DFT results

## MgAu2SiS2TeSe (Cc)
TM results
density of states within about 0.4 eV of the Fermi level: 0.288 states/eV per atom

## YRu4Si6 (I-42m), -1.5% uniaxial strain along [110]
DFT-PBEsol results
density of states within about 0.4 eV of the Fermi level: 0.352 states/eV per atom
energy relative to the unstrained cell: 2.389 meV/atom
uniaxial stress, positive in tension: -3.278 GPa

## In3NAs2 (P3m1, trigonal), at a pressure of 3 GPa
DFT (r2SCAN) results
density of states within about 0.4 eV of the Fermi level: 0.101 states/eV per atom

## Ta2CoAl3 (P63/mmc, hexagonal)
DFT (LDA) results
density of states within about 0.4 eV of the Fermi level: 0.696 states/eV per atom

## NbSe2 (P63/mmc, hexagonal), uniaxially strained by +3% along [1-100]
GFN1-xTB (tight binding) results
density of states within about 0.4 eV of the Fermi level: 1.017 states/eV per atom
energy relative to the unstrained cell: 3.125 meV/atom
uniaxial stress, positive in tension: 1.874 GPa

## Sc3RhCo2 (I4/mmm, tetragonal), I4/mmm configuration, 56% heteroatomic pairs
rMS-RPBEl results
remark: doubtful: the cells may be in different spin or electronic states, so their differences needn't come from the stated change
density of states within about 0.4 eV of the Fermi level: 0.406 states/eV per atom

## defect pyrochlore PbSnO3
r2SCAN+rVV10 results
density of states within about 0.4 eV of the Fermi level: 0.629 states/eV per atom

## IrCo3Si8 (Cmmm, orthorhombic)
DFT-PBEsol results
density of states within about 0.4 eV of the Fermi level: 0.343 states/eV per atom

## ZrMo3Se2Te6 (P3m1, trigonal)
DFT (LDA) results
density of states within about 0.4 eV of the Fermi level: 0.298 states/eV per atom

## Re3FeCo4 (I4/mmm, tetragonal)
DFT-PBEsol results
density of states within about 0.4 eV of the Fermi level: 1.053 states/eV per atom
shear modulus (Hill average): 157.4 GPa
Young's modulus (Hill average): 405.0 GPa
highest zone-centre vibration of the computed cell: 261.2 cm⁻¹
largest spin moment on one atom: 1.905 μB
Poisson's ratio (Hill average): 0.287

## zeta-Mn2N (Pbcn)
hybrid DFT (HSE06) results
remark: doubtful: it relaxed to a cell whose proportions differ from the given one's by over 8%
density of states within about 0.4 eV of the Fermi level: 0.082 states/eV per atom
spin polarisation near the Fermi level: -50.00 %
largest spin moment on one atom: 4.121 μB
experiment: ordered moment 1.6 μB (orthorhombic, for Mn, 120 K)

## PdGe2 (Cmce), +4.5% uniaxial strain along [001], other dimensions held
hybrid DFT (HSE06) results
density of states within about 0.4 eV of the Fermi level: 0.317 states/eV per atom
energy relative to the unstrained cell: 18.95 meV/atom
uniaxial stress, positive in tension: 7.256 GPa

## GeCu3O4 (Pc), on the lattice of SnCu3O4
optPBE-vdW results
density of states within about 0.4 eV of the Fermi level: 0.489 states/eV per atom
spin polarisation near the Fermi level: -27.97 %
largest spin moment on one atom: 0.279 μB

## Pd3Ni3Ag2AuSn6 (R3), +1% biaxial strain in the (10-10) plane
DFT (r2SCAN) results
density of states within about 0.4 eV of the Fermi level: 0.337 states/eV per atom
energy relative to the unstrained cell: 1.923 meV/atom
mean in-plane stress, positive in tension: 1.687 GPa

## MnCo5Tl6 (Cmmm), -1% biaxial strain in the (001) plane
DFT (r2SCAN) results
density of states within about 0.4 eV of the Fermi level: 0.597 states/eV per atom
spin polarisation near the Fermi level: -45.40 %
largest spin moment on one atom: 4.087 μB

## MgScTi4Ni6 (I4/mmm), -0.8% uniaxial strain along [110]
mBEEF results
density of states within about 0.4 eV of the Fermi level: 0.895 states/eV per atom